When ScAg<sub>2</sub>Ga (P4/mmm) is calculated with r²SCAN, the in-plane ρλ product is 12.29 10⁻¹⁶ Ω m² and the ρλ along the c-axis is 24.19 10⁻¹⁶ Ω m².

We ran PBEsol on V<sub>2</sub>Ru<sub>3</sub>In (P4/mmm) and found that its in-plane ρλ product is 7.864 10⁻¹⁶ Ω m², its ρλ along the c-axis is 52.01 10⁻¹⁶ Ω m², its Poisson's ratio (Voigt–Reuss–Hill average) is 0.323, its isotropic aggregate V<sub>P</sub> is 5.744 km/s, its S-wave velocity of the polycrystalline material is 2.937 km/s and its Debye temperature (elastic) is 404.5 K.

We ran PBEsol on BaAuSi (P-6m2) and found that its in-plane ρλ product is 11.78 10⁻¹⁶ Ω m² and its ρλ along the c-axis is 59.23 10⁻¹⁶ Ω m².

When PtAu (R-3m) is calculated with PBEsol, the in-plane ρλ product is 7.385 10⁻¹⁶ Ω m² and the ρλ along the c-axis is 11.65 10⁻¹⁶ Ω m².

We ran r²SCAN on YHfZn2 (P4/mmm) and found that its in-plane ρλ product is 13.44 10⁻¹⁶ Ω m² and its ρλ along the c-axis is 53.71 10⁻¹⁶ Ω m².

When YZrIn (I4mm) is calculated with r²SCAN, the in-plane ρλ product is 13.56 10⁻¹⁶ Ω m² and the ρλ along the c-axis is 31.65 10⁻¹⁶ Ω m².

We ran PBEsol on Zr<sub>4</sub>CuGa (I422) and found that its in-plane ρλ product is 18.70 10⁻¹⁶ Ω m², its ρλ along the c-axis is 18.10 10⁻¹⁶ Ω m², its Poisson's ratio (Voigt–Reuss–Hill average) is 0.363, its isotropic aggregate V<sub>P</sub> is 4.747 km/s, its S-wave velocity of the polycrystalline material is 2.198 km/s and its Debye temperature (elastic) is 276.3 K.

We ran PBEsol on WPd<sub>2</sub> (I4/mmm) and found that its in-plane ρλ product is 34.54 10⁻¹⁶ Ω m² and its ρλ along the c-axis is 30.59 10⁻¹⁶ Ω m².

We ran PBEsol on SrNi<sub>2</sub>Cu<sub>3</sub> (P6/mmm) (at the lattice parameters of SrNi<sub>2</sub>Zn<sub>3</sub>) and found that its in-plane ρλ product is 14.05 10⁻¹⁶ Ω m² and its ρλ along the c-axis is 14.07 10⁻¹⁶ Ω m².

We ran r²SCAN on HfIrAg<sub>2</sub> (P4/mmm) and found that its in-plane ρλ product is 10.05 10⁻¹⁶ Ω m² and its ρλ along the c-axis is 13.15 10⁻¹⁶ Ω m².

When TiCoAl<sub>2</sub> (P4/mmm) is calculated with r²SCAN, the in-plane ρλ product is 10.06 10⁻¹⁶ Ω m² and the ρλ along the c-axis is 10.61 10⁻¹⁶ Ω m².

We ran r²SCAN on AuAs (P-3m1) (at the lattice parameters of PtAs) and found that its in-plane ρλ product is 10.25 10⁻¹⁶ Ω m² and its ρλ along the c-axis is 13.17 10⁻¹⁶ Ω m².

We ran PBEsol on NbPdAl (P6<sub>3</sub>/mmc) and found that its in-plane ρλ product is 17.15 10⁻¹⁶ Ω m², its ρλ along the c-axis is 5.077 10⁻¹⁶ Ω m², its Poisson's ratio (Voigt–Reuss–Hill average) is 0.359, its isotropic aggregate V<sub>P</sub> is 5.546 km/s, its S-wave velocity of the polycrystalline material is 2.603 km/s and its Debye temperature (elastic) is 350.2 K.

When D022 TaPd<sub>3</sub> (I4/mmm) is calculated with BEEF-vdW, the in-plane ρλ product is 13.38 10⁻¹⁶ Ω m² and the ρλ along the c-axis is 19.14 10⁻¹⁶ Ω m².

When Pd (Fm-3m) (under biaxial strain of -0.75% in the (111) plane) is calculated with PBEsol, the in-plane ρλ product is 3.795 10⁻¹⁶ Ω m², the ρλ along the c-axis is 4.397 10⁻¹⁶ Ω m², the energy relative to the unstrained structure is 1.492 meV atom⁻¹ and the mean biaxial stress (tension positive) is -2.380 GPa.

When ZrNiGe (P6<sub>3</sub>mc) is calculated with PBEsol, the in-plane ρλ product is 44.05 10⁻¹⁶ Ω m², the ρλ along the c-axis is 45.52 10⁻¹⁶ Ω m², the Poisson's ratio (Voigt–Reuss–Hill average) is 0.258, the isotropic aggregate V<sub>P</sub> is 5.913 km/s, the S-wave velocity of the polycrystalline material is 3.379 km/s and the Debye temperature (elastic) is 448.2 K.

When NbPt<sub>2</sub>Al (P4/mmm) is calculated with r²SCAN, the in-plane ρλ product is 8.099 10⁻¹⁶ Ω m² and the ρλ along the c-axis is 13.99 10⁻¹⁶ Ω m².

We ran r²SCAN on hcp Cd (P63/mmc) and found that its in-plane ρλ product is 12.42 10⁻¹⁶ Ω m² and its ρλ along the c-axis is 12.46 10⁻¹⁶ Ω m².

We ran r²SCAN on ScPt<sub>2</sub> (I4/mmm) and found that its in-plane ρλ product is 16.55 10⁻¹⁶ Ω m² and its ρλ along the c-axis is 8.369 10⁻¹⁶ Ω m².

We ran r2SCAN+SOC on B1 HfN (-0.8% [111] uniaxial strain) and found that its in-plane ρλ product is 6.757 10⁻¹⁶ Ω m², its ρλ along the c-axis is 6.880 10⁻¹⁶ Ω m², its energy relative to the unstrained structure is 0.706 meV atom⁻¹ and its applied uniaxial stress (σ > 0 for tension) is -2.517 GPa.

When MgPd<sub>2</sub>Ag (P4/mmm) (at the lattice parameters of MgPd<sub>2</sub>Zn) is calculated with r²SCAN, the in-plane ρλ product is 12.12 10⁻¹⁶ Ω m² and the ρλ along the c-axis is 10.24 10⁻¹⁶ Ω m².

When Pd<sub>2</sub>InSn (P4/mmm) is calculated with PBEsol, the in-plane ρλ product is 10.63 10⁻¹⁶ Ω m², the ρλ along the c-axis is 12.67 10⁻¹⁶ Ω m², the Poisson's ratio (Voigt–Reuss–Hill average) is 0.400, the isotropic aggregate V<sub>P</sub> is 3.977 km/s, the S-wave velocity of the polycrystalline material is 1.626 km/s and the Debye temperature (elastic) is 210.7 K.

When InGaAsSb (P4mm) (+0.75% biaxial strain in the (001) plane) is calculated with PBEsol, the in-plane ρλ product is 10.93 10⁻¹⁶ Ω m², the ρλ along the c-axis is 49.63 10⁻¹⁶ Ω m², the energy relative to the unstrained structure is 0.745 meV atom⁻¹ and the mean biaxial stress (tension positive) is 0.675 GPa.

We ran PBEsol on BaRhIrSn2 (I-4m2) and found that its in-plane ρλ product is 29.78 10⁻¹⁶ Ω m², its ρλ along the c-axis is 18.89 10⁻¹⁶ Ω m², its Poisson's ratio (Voigt–Reuss–Hill average) is 0.280, its isotropic aggregate V<sub>P</sub> is 3.713 km/s, its S-wave velocity of the polycrystalline material is 2.051 km/s and its Debye temperature (elastic) is 238.1 K.